Computed values

a single Co adatom on Cu(110) by r²SCAN+rVV10 (remark: this method missed its lab check on barriers) -> E_d (hopping, easiest direction) 0.352 eV, E_d (hopping, second easiest direction) 1.486 eV, adatom–substrate atom exchange barrier 0.358 eV